Calculated properties

According to transition-state theory on optB88-vdW//r2SCAN+rVV10, the reaction O-H* + Hf(NO3)4 → O-Hf(NO3)3* + HNO3 at a full inhibitor layer of bis(dimethylamino)dimethylsilane (bound by SiMe2(NMe2)2 + H* → SiC4H12N* + C2H7N; 1.7 per nm²), less one molecule per cell, on a-HfO2 slab with 6.7 surface OH per nm² (lateral cell area 1.19 nm², under 10 Pa of gas) (remark: not checked against measurements; from a constrained structure, not a true saddle; one patch of a glass that a learned potential made; with estimated vibrations) has a log10 of the reaction probability per surface collision at 250 °C of 0.0.